DFT results

Task: estimate the HSE06 hybrid DFT result for the (110) surface of BaSrCdAs2 (Cmc21) (8.7 Å film).
Answer: computed minimum direct band gap 1.245 eV

Task: estimate the r2SCAN meta-GGA result for substitutional cadmium on the palladium site in SrPdAs (P63/mmc) (1-in-8 replacement).
Answer: near-Fermi-level density of states (DOS, window half-width ≈ 0.4 eV) 0.417 states/eV per atom

Task: estimate the DFT (PBEsol) result for a neutral Zr vacancy (14-fold site) in Zr3RuFe2 (P4/mmm) (24-atom cell).
Answer: mean radial shift ⟨Δr⟩ of the defect's first neighbours (negative if inward) -0.002 Å and maximum host-atom displacement Δr_max 0.261 Å

Q: What does HSE06 hybrid DFT give for CaMgSc2Zn4 (10-10) (R-3m) (slab thickness = 5.4 Å)?
A: The near-Fermi-level density of states (DOS, window half-width ≈ 0.2 eV) is 0.412 states/eV per atom.

Q: What does PBEsol+DMFT give for Cd2MnNbO6 (C2) (remark: not the ground state)?
A: The maximum PM-phase persistent d-shell moment is 3.886 Bohr magnetons and the instantaneous d-shell moment (maximum over sites) is 3.967 Bohr magnetons.

Q: What does r2SCAN meta-GGA give for substitutional tin on the antimony site (site 3 of 3) in Sr2Pd3CuSb4 (P-4m2) (1-in-16 replacement)?
A: The near-Fermi-level density of states (DOS, window half-width ≈ 0.4 eV) is 0.386 states/eV per atom.

Q: What does DFT (PBEsol) give for a neutral phosphorus vacancy (site 4 of 7) in InGaAl5P7 (R3m) (relative to the pure elements, supercell of 42 atoms)?
A: The formation energy is 4.12 eV.

Task: estimate the MACE-MPA-0 (machine-learned potential) result for a neutral magnesium vacancy (3-fold site) in CaMg2Al2N4 (Cm) (relative to the pure elements, supercell of 27 atoms).
Answer: formation energy 4.00 eV

Task: estimate the PET-OMAD-S (machine-learned potential) result for the (001) surface of K2TeSe3 (P21/c) (18.8 Å film).
Answer: E_surf 0.11 J/m2

Task: estimate the r2SCAN meta-GGA result for substitutional tantalum (site 1 of 2) in Ti (C2/m) (1-in-36 replacement).
Answer: a-axis lattice constant 5.077 Å, lattice parameter b 2.927 Å, lattice parameter c 7.220 Å, mean dopant–neighbour distance over the 12 closest atoms 2.912 Å and relative change in volume per atom 0.158 %

Task: estimate the BEEF-vdW result for Ti2Mo2Rh (110) (I4/mmm) (slab thickness = 6.6 Å).
Answer: WF 4.57 eV

Q: What does r2SCAN meta-GGA give for the (110) surface of CaY2Cu (P4/mmm) (4.9 Å film)?
A: The mean nearest-neighbour (NN) spacing is 2.950 Å, the distance between the top and bottom atomic planes of the slab is 2.623 Å and the minimum atomic pair distance r_min is 2.726 Å.

Task: estimate the DFT (PBEsol) result for RhCoPt2 (10-10) (R-3m) (slab thickness = 7.8 Å).
Answer: net spin moment 0.61 μB per atom

Q: What does HSE06 hybrid DFT give for Pt2AuCu (11-20) (P63/mmc) (slab thickness = 5.5 Å) (remark: doubtful: it includes the strain energy of another functional's geometry)?
A: The E_surf is 1.80 J/m2.

Q: What does DFT (PBEsol) give for YMn3AlGa3O12 (R-3) (remark: not the ground state)?
A: The net spin moment is 0.60 μB per atom.

Task: estimate the r2SCAN meta-GGA result for La6Rh10Pt2Ga3As9 (C2) (mid pair).
Answer: near-Fermi-level density of states (DOS, window half-width ≈ 0.4 eV) 0.545 states/eV per atom

Task: estimate the r2SCAN+D3(BJ)-ATM result for substitutional fluorine on the nitrogen site in Ti4N (Cmmm) (1-in-6 replacement).
Answer: substitution energy E_sub 0.21 eV

Task: estimate the HSE06 hybrid DFT result for Ag5F3Br2 (100) (C2/m) (slab thickness = 10.3 Å).
Answer: electron affinity 5.05 eV

Q: What does r2SCAN meta-GGA give for Nb3SiN (110) (Cmcm) (slab thickness = 6.3 Å)?
A: The WF is 3.84 eV.

Q: What does HISS give for V2RhPt3 (110) (Pmm2) (slab thickness = 6.6 Å)?
A: The WF is 5.11 eV.

Q: What does r2SCAN+rVV10 give for MoWCl6Br2 (Imm2)?
A: The ρ_calc is 4.465 g/cc, the mean nearest-neighbour (NN) spacing is 2.374 Å, the a-axis lattice constant is 7.989 Å, the lattice parameter b is 9.176 Å, the lattice parameter c is 6.618 Å and the W–neighbour distance averaged over the 7 closest atoms is 2.457 Å.

Q: What does HISS give for substitutional silicon on the aluminum site in Co3PtAl4 (P4/mmm) (1-in-16 replacement)?
A: The near-Fermi-level density of states (DOS, window half-width ≈ 0.4 eV) is 0.195 states/eV per atom.

Task: estimate the HSE06 hybrid DFT result for Al substituting for Si in A15 W3Si (Pm-3n) (1 in 8).
Answer: near-Fermi-level density of states (DOS, window half-width ≈ 0.4 eV) 0.352 states/eV per atom

Q: What does DFT (PBEsol) give for Mg4HfAg5 (101) (P4/mmm) (slab thickness = 6.3 Å)?
A: The WF is 3.86 eV.

Q: What does r2SCAN+SOC give for W2Mo (110) (I4/mmm) (slab thickness = 11.1 Å)?
A: The E_surf is 3.40 J/m2.

Task: estimate the HISS result for the (100) surface of Lu2Au2In (P4/mbm) (11.6 Å film).
Answer: near-Fermi-level density of states (DOS, window half-width ≈ 0.2 eV) 0.593 states/eV per atom

Q: What does HSE06 hybrid DFT give for HfTa2SiGe (Pmc21)?
A: The volume per atom is 16.6 A^3/atom.

Task: estimate the MACE-MPA-0 (machine-learned potential) result for CsLi3Ta2Nb2S12 (C2/m) (remark: doubtful: the cell and its end members may not have kept one structure).
Answer: enthalpy of mixing ΔH_mix from the Im-3 end members CsLi3Ta4S12 and CsLi3Nb4S12 1.804 meV atom⁻¹

Task: estimate the HSE06 hybrid DFT result for Ti2V4W3 (10-10) (P-3m1) (slab thickness = 11.3 Å).
Answer: WF 3.81 eV

Task: estimate the r2SCAN meta-GGA result for TaV2Ga (P4/mmm).
Answer: a-axis lattice constant 3.204 Å and lattice parameter c 5.744 Å

Q: What does r2SCAN meta-GGA give for NbSiC2 (Pmn21)?
A: The a-axis lattice constant is 3.183 Å, the lattice parameter b is 6.820 Å, the lattice parameter c is 4.488 Å, the ρ_calc is 4.943 g/cc, the mean nearest-neighbour (NN) spacing is 1.938 Å and the minimum atomic pair distance r_min is 1.894 Å.

Task: estimate the HSE06 hybrid DFT result for Pb2CdTe3 (001) (Immm) (slab thickness = 19.9 Å).
Answer: computed energy gap 0.62 eV